Calculated properties

Y7PtBr12 in R-3, no. 148 / r2SCAN+rVV10 shifted to the HSE06 gap / computed E_onset − Eg: 0.28 eV / direct optical absorption onset E_onset at 10 μm⁻¹: 1.28 eV / 589 nm absorption coefficient due to k-conserving transitions: 20 per μm / theoretical maximum power conversion efficiency of a 0.5 μm thick solar cell from direct absorption: 12.7 %
Bi2MgSe4 in R-3m, no. 166 / r2SCAN+rVV10 shifted to the HSE06 gap / computed E_onset − Eg: 0.58 eV / direct optical absorption onset E_onset at 10 μm⁻¹: 2.35 eV / 589 nm absorption coefficient due to k-conserving transitions: 6.4 per μm / theoretical maximum power conversion efficiency of a 0.5 μm thick solar cell from direct absorption: 21.3 %